Simulation summary

[r2SCAN] GaAg4 (space group I4/m): net magnetic moment = 0.0 μB per atom
[r2SCAN+U] NiZnGe2O6 (space group R3): net magnetic moment = 0.0 μB per atom
[r2SCAN] In2Pd (space group Fm-3m): net magnetic moment = 0.0 μB per atom
[r2SCAN+rVV10] Ti5Bi (space group P-62m): net magnetic moment = 0.0 μB per atom